| formula | space group | case | method | remark | result |
|---|---|---|---|---|---|
| Li2PdZnO4 | P2/m | - | MACE-MPA-0 (machine-learned potential) | - | K0 96 GPa |
| Mo2Cr3Fe | R-3m | - | MGGAC | - | near-Fermi-level density of states (DOS, window half-width ≈ 0.4 eV) 1.229 states/eV per atom |
| WVO4 | Pmn21 | (010) surface plane, 9.4 Å film | r2SCAN meta-GGA | - | near-Fermi-level density of states (DOS, window half-width ≈ 0.2 eV) 0.399 states/eV per atom; spin polarization around the Fermi energy 79.10 %; maximum spin magnetic moment on a single atom 1.542 μB |
| Ge3Si7 | I-4m2 | neutral point defect V_{Si} (site 1 of 4), 50-atom cell, Si-rich | HSE06 hybrid DFT | doubtful: it includes the strain energy of another functional's geometry | E_form 4.55 eV |
| ZrIr | P21/m | neutral point defect Zr_{Ir} (14-fold site), 32-atom cell, Ir-rich | GGA-PBEsol | - | E_form 4.03 eV |
| Na5CuO2S | P4/mmm | - | DD-r2SCANH | - | computed maximum gap around the Fermi energy 4.431 eV; computed gap between the highest occupied and lowest unoccupied levels 4.431 eV |
| Pb4SnSe5 | C2/m | (100) surface plane, 12.4 Å film | GGA-PBEsol | - | ionization potential (IP) 4.55 eV |
| Ti2Ni9Zn | P4/mmm | neutral Ni-on-Ti antisite, 48-atom cell, from the pure elements | r2SCAN meta-GGA | doubtful: it includes the strain energy of another functional's geometry | E_form 2.04 eV |